Task: estimate the GGA-PBEsol result for alpha-NaFeO2-type SrHfN2 (space group R-3m).
Answer: bulk modulus 170 GPa

Task: estimate the r²SCAN result for calcium trisulfide (space group Aea2, #41).
Answer: lowest optical phonon at the zone centre (negative if imaginary) -51.16 cm⁻¹

Task: estimate the BEEF-vdW result for Ga3PdSc3Ge2 (space group P-62m, #189).
Answer: density of states within about 0.2 eV of the Fermi level 0.502 states/eV per atom

Task: estimate the MS1 result for Cu4LiNb (space group F-43m, #216).
Answer: formation energy 0.1 eV/atom

Q: What does HSE give for Ta2Se5 (space group C2/c, #15)?
A: The formation energy is -0.6 eV/atom.

Q: What does DFT-LDA give for AuPt2 (space group P-3m1, #164)?
A: The volume is 15 Å³/atom.

Q: What does PET-MAD-S 1.6 (machine-learned potential) give for ordered CdSe0.75Te0.25 (space group R-3m, #166)?
A: The volume is 24 Å³/atom.

Task: estimate the GGA-PBEsol result for VCu3Se3Te (space group R3m, #160) (cell parameters taken from Cu3VS3Te).
Answer: theoretical smallest direct gap 1.166 eV

Task: estimate the AM05 result for ZrNiF6 (space group Fm-3m, #225) (-1.5% biaxial strain parallel to (001)).
Answer: volume 16 Å³/atom

Task: estimate the r²SCAN result for SnAlAgTe4 (space group I-4, #82).
Answer: hole mass (harmonic mean over directions) 0.270 m_e

Task: estimate the SevenNet-l3i5 (machine-learned potential) result for PdNbGe (space group I4mm, #107) (remark: doubtful: it relaxed to a cell whose proportions differ from the given one's by over 8%).
Answer: formation energy -0.3 eV/atom

Q: What does GGA-PBEsol give for HgSrSi (space group P63/mmc, #194) (under uniaxial strain of +0.8% in the [0001] direction)?
A: The lowest optical phonon at the zone centre (negative if imaginary) is 45.80 cm⁻¹.

Q: What does r²SCAN give for ordered Ta0.75Nb0.25As (space group C2, #5)?
A: The shear modulus (Hill average) is 101.5 GPa, the Young's modulus (Hill average) is 257.2 GPa, the highest zone-centre vibration of the computed cell is 286.8 cm⁻¹, the energy of mixing from NbAs and TaAs in the I41md structure is -1.690 meV/atom, the Poisson's ratio (Hill average) is 0.267 and the longitudinal speed of sound in a polycrystal is 5.355 km/s.

Q: What does HSE give for Ca2O2Cl3 (space group C2/m, #12)?
A: The formation energy is -1.9 eV/atom.

Q: What does HSE give for monoclinic silver carbonate ([001], [010] shear strain component = +1.5%)?
A: The theoretical smallest direct gap is 2.809 eV, the energy relative to the unstrained cell is 0.171 meV/atom and the shear stress is 0.296 GPa.

Q: What does PET-MAD-S 1.6 (machine-learned potential) give for LuRbTe2 (space group P63/mmc, #194)?
A: The elastic constant C44 is 20.25 GPa, the Poisson's ratio (Hill average) is 0.225, the longitudinal speed of sound in a polycrystal is 3.141 km/s, the transverse speed of sound in a polycrystal is 1.872 km/s and the elastic Debye temperature is 187.0 K.